Calculated properties

When alpha-tin(II) oxide (P4/nmm) (+2.4% biaxial strain parallel to (001), zero out-of-plane strain) is calculated with optB88-vdW, the calculated energy gap is 0.86 eV. In the lab, unstrained SnO (P4/nmm) shows a band gap of 0.7 eV (indirect, optical absorption).

We ran GGA-PBEsol on B3N2P (P3m1) and found that its lattice constant a is 2.763 Å, its lattice parameter c is 6.936 Å, its crystal density is 3.310 g/cm3 and its ⟨d$_{NN}$⟩ is 1.620 Å.